Task: estimate the DFT (r2SCAN) result for Ag2ZnSiSSe3 (P1).
Answer: E − E(Cm order, 67% unlike pairs) -34.97 meV per atom